Computed values

| Crystal | Space group | Method | Remark | Energy of mixing from MgCdS2 and MgCdSe2 in the Pmmn structure [meV/atom] |
|---|---|---|---|---|
| Cd2Mg2Se3S | Pmm2 | r²SCAN0 | doubtful: it includes the strain energy of another functional's geometry | 5.947 |